DFT results

B2GP-PLYP-D3(BJ)//ωB97X-D3(BJ) run on gaseous Ru(EtCp)(CO), name: carbonyl(ethylcyclopentadienyl)ruthenium (remark: not checked against measurements; spin-contaminated) finished: anion vertical detachment energy = 1.55 eV
ωB97M-V//ωB97X-D3(BJ) run on gaseous Ta(NEt2)3, name: tris(diethylamido)tantalum (remark: not checked against measurements; spin-contaminated; more diffuse functions might bind the anion more; the ion is at best metastable) finished: anion vertical detachment energy = 0.09 eV
ωB97M-V//ωB97X-D3(BJ) run on gaseous Ti(OH), name: hydroxotitanium (remark: not checked against measurements) finished: anion vertical detachment energy = 0.84 eV
B2GP-PLYP-D3(BJ)//ωB97X-D3(BJ) run on gaseous C2F4, name: tetrafluoroethylene (remark: not checked against measurements; the ion is at best metastable) finished: anion vertical detachment energy = 1.94 eV
B2GP-PLYP-D3(BJ)//ωB97X-D3(BJ) run on gaseous TaHF, name: fluorohydridotantalum (remark: not checked against measurements; spin-contaminated) finished: anion vertical detachment energy = 1.15 eV
ωB97M-V//ωB97X-D3(BJ) run on gaseous TaOBr, name: bromooxotantalum (remark: not checked against measurements) finished: anion vertical detachment energy = 2.06 eV
ωB97M-V//ωB97X-D3(BJ) run on gaseous Fe(CO)2(NO), name: dicarbonyl(nitrosyl)iron (remark: not checked against measurements; a ground state's spin is unsure; spin-contaminated; not a one-electron transition, so may not be a spectrum's first strong band) finished: anion vertical detachment energy = 2.05 eV
PBE0-D3(BJ)//ωB97X-D3(BJ) run on gaseous BiI, name: bismuth monoiodide (remark: not checked against measurements; a ground state's spin is unsure; probably a little low, as the bonds to iodine come out too short) finished: anion vertical detachment energy = 1.71 eV
B2GP-PLYP-D3(BJ)//ωB97X-D3(BJ) run on gaseous Rh(CO)3(NO), name: tricarbonyl(nitrosyl)rhodium (remark: not checked against measurements; spin-contaminated) finished: anion vertical detachment energy = 2.54 eV
PBE0-D3(BJ)//ωB97X-D3(BJ) run on gaseous CoHF2, name: difluorohydridocobalt (remark: not checked against measurements; not a one-electron transition, so may not be a spectrum's first strong band) finished: anion vertical detachment energy = 3.74 eV
r2SCAN-D4//ωB97X-D3(BJ) run on gaseous RhH2F, name: fluorodihydridorhodium (remark: not checked against measurements) finished: anion vertical detachment energy = 2.68 eV
ωB97M-V//ωB97X-D3(BJ) run on gaseous Fe(chd)(CO)2, name: dicarbonyl(1,3-cyclohexadiene)iron (remark: not checked against measurements) finished: anion vertical detachment energy = 1.95 eV